First-principles data

compound  space group  functional  theoretical energy gap [eV]
hexagonal C₃MoTi₂  P6₃/mmc, hexagonal  DFT-r2SCAN  0.00
CaBe8N6  R-3  DFT-r2SCAN  2.74
LiBiGa6O12  R-3  DFT-HSE06  2.78
monoclinic H₂Mo₆O₃S₅Sr₂  P2₁/m, monoclinic  DFT-PBEsol  0.00